At the ωB97X-D3(BJ) level, the gas-phase protolysis Rh(hfac)(CO)2 + HN(CH3)2 → Rh(N(CH3)2)(CO)2 + Hhfac (Hhfac: hexafluoroacetylacetone (enol), hfac: hexafluoroacetylacetonate) shows a Rh–O bond distance (reacting bond, first reactant) of 2.05 Å, a MBO of the reacting Rh–O bond in reactant 1 of 0.74, a Hirshfeld charge of Rh in the first reactant of 0.25 e, a H–N bond length (reacting bond, second reactant) of 1.01 Å and a Mayer bond order in reactant 2 of the H–N bond involved in the reaction of 0.98.
At the PBEsol (partly with r2SCAN force constants) + T-matrix level, interstitial H in wurtzite GaN in P63mc (charge +1) (remark: not checked against measurements; the defect's scattering is probably a little low; a charged defect's resonance can depend on the cell's size; rough, as an atom is too loosely held to be harmonic) shows a lowest-lying phonon scattering resonance frequency, phase-shift derived, sharp or broad of 2.4 THz.
At the HSE06 on r2SCAN geometries level, a Ga atom (bonded to 5 O; 2.75 Å from the defect) at interstitial H (charge +1; as a hydroxyl; nearest metals Ga at 2.4 Å, Zn at 2.5 Å, Zn at 2.5 Å, Ga at 2.6 Å and Ga at 2.8 Å) in amorphous Ga-Zn oxide (Ga:Zn = 5:1) (remark: such values missed their lab check; a learned potential made the glass) shows a NQCC C_Q for Ga-71 of 24.0 MHz.
At the r2SCAN-D4//ωB97X-D3(BJ) level, the reaction BCl2(NC4H8)(g) + e⁻ → BCl2⁻(g) + NC4H8(g) (ligand: pyrrolidino) (remark: not checked against measurements) shows an E_th (thermochemical, 0 K) of 3.90 eV.
At the HSE06 + a hydrogenic model with r2SCAN's band mass level, a copper dopant on a lead site in clausthalite (lead selenide) (remark: spin-orbit coupling matters here, and is left out; less sure for a partly filled d or f shell; this method missed its lab check) shows an acceptor level (1-/0) above E_v of 0.00 eV and an acceptor level (1-/0) below E_c of 0.72 eV.
According to HSE06//r2SCAN+rVV10, AlN(10-10) with one NH2 on each top Al and one H on each top N, after 2.2 NH2 per nm² are replaced by Br (0.93 nm² cell) has a shift of the vacuum level from the unmodified surface, relative to the potential deep in the slab of 0.97 eV.
At the PBE0-D3(BJ)/SMD//B3LYP-D4 level, Ge–O bond cleavage in GeH(SiH3)2-OH (a cluster model of SiGe) by HCl in aqueous solution (3 further explicit waters, etchant at 1 mol/L, its parts already together, associative path) (remark: this method missed its lab check) shows a reactant-complex free energy at 25 °C, referenced to the free reactants of 7.0 kJ mol⁻¹, a ΔG(separated reactants → TS1) for Ge-Cl formation with 2 H transfers at 25 °C of 18.1 kJ mol⁻¹, a free energy ΔG of the reaction intermediate referenced to infinitely separated reactants (adduct, 25 °C) of -9.0 kJ mol⁻¹ and a free energy of the product complex with respect to the isolated reactants at 25 °C of -10.5 kJ mol⁻¹.
At the PBEsol on HSE06 geometries level, Si on B's site next to a vacancy of B in BN in F-43m (charge +1, spin 3/2, about Cs symmetry) shows a summed spin population Σρ(B) of 0.06 electrons, a summed spin population Σρ(N) of 2.93 electrons and a summed spin population Σρ(Si) of 0.01 electrons.
At the PBEsol on r2SCAN+rVV10 geometries level, the short-circuited TaN(111)/Pca2_1-Hf0.5Zr0.5O2(001)/TaN(111) heterostructure with each electrode terminated by its Ta plane (8 cation planes thick, ordered alloy, rock-salt TaN strained to fit the film, abrupt single-domain model, polarization counted from cubic fluorite, with 1/2 O removed for each outermost cation at its top interface, polarized away from the top interface) (remark: not checked against measurements; an electrode reconstructed) shows an out-of-plane electric field E_z inside the film (negative if antiparallel to P) of 2.9 MV/cm.
At the PBEsol + non-self-consistent spin-orbit coupling on rescaled r2SCAN geometries level, a freestanding 1.12 nm thick membrane with (111) surface orientation, made of AlOs in Pm-3m, no. 221 (13 atomic layers, both faces Al-terminated, 300 K, current along [1-21]) (remark: not checked against measurements) shows a ballistic electrical conductance per unit width with a rigid -0.2 eV shift of the Fermi level of 10.8 G₀/nm, a ballistic electrical conductance per unit width with a rigid -0.1 eV shift of the Fermi level of 10.7 G₀/nm, a ballistic electrical conductance per unit width with a rigid +0.1 eV shift of the Fermi level of 9.43 G₀/nm and a ballistic electrical conductance per unit width with a rigid +0.2 eV shift of the Fermi level of 9.34 G₀/nm.
At the r2SCAN with semicore states level, an In atom (bonded to 5 O at 2.04 to 2.18 Å) in amorphous oxide of In and Zn in the atomic ratio 1:2 (defect-free, quenched sample 4) (remark: such values missed their lab check, which had only other elements; a learned potential made the glass) shows a C_Q(¹¹⁵In) of 131 MHz.
At the transition-state theory on HSE06-D3(BJ)//r2SCAN+rVV10 level, the reaction O-H* + SiH(NMe2)3 → O-SiH(NMe2)2* + HNMe2 (first ligand exchange) on Ge(100)-(2×1) with one OH and one H per dimer, all OH on the same side of the dimer row (1.28 nm² cell) (remark: r2SCAN+rVV10 missed its lab check on barriers) shows a log10 of the surface reaction rate constant in s⁻¹, starting from the adsorbed state, at 100 °C of 2.3, a log10 of the surface reaction rate constant in s⁻¹, starting from the adsorbed state, at 200 °C of 4.5, a log10 of the surface reaction rate constant in s⁻¹, starting from the adsorbed state, at 300 °C of 5.9 and a log10 of the surface reaction rate constant in s⁻¹, starting from the adsorbed state, at 400 °C of 6.8.
According to HSE06 on r2SCAN geometries, an O atom (bonded to 4 In; 3.11 Å from the defect) at an O vacancy holding two H (charge 0; as two H on metals; the missing O was bonded to 3 In; nearest metals In at 1.8 Å, In at 2.3 Å, In at 2.4 Å, In at 3.1 Å and In at 3.3 Å) in amorphous In-Zn oxide (In:Zn = 5:1) (remark: such values missed their lab check; a learned potential made the glass) has a C_Q (e²qQ/h) of ¹⁷O of -2.90 MHz.
At the r2SCAN+rVV10 level, the reaction HCl(g) → Cl* + H* (dissociative adsorption) at the two atoms of one dimer (bare As and bare As) on clean β2(2×4) reconstruction of InAs(001) (the dimer is a top one, 2.96 nm² cell) shows a d(Cl–As) at the TS (bond formed) of 3.26 Å, a d(H–As) at the TS (bond formed) of 1.54 Å, a R(Cl-H) in the transition-state geometry, bond broken of 2.10 Å and a lower bound on ν_imag at the transition state of 494 cm-1.
According to HSE06, an O vacancy near the interface of amorphous HfO2 on amorphous Al2O3 (4.1 Å into the amorphous HfO2 from interface 1, at a site bonded to 3 Hf) (remark: one site in one model; not converged with the cell's size; a lower structure may be missing; this method missed its lab check) has an effective correlation energy U_eff at charge state +1 of 0.18 eV.
According to LDA, the polar Pca2₁ phase of HfO2 with 3.12 cat.% Si and 3.12 cat.% Ce (stress-free, one quasi-random Hf30SiCeO64 cell) (remark: not checked against measurements) has a direction-averaged optical permittivity of 5.21.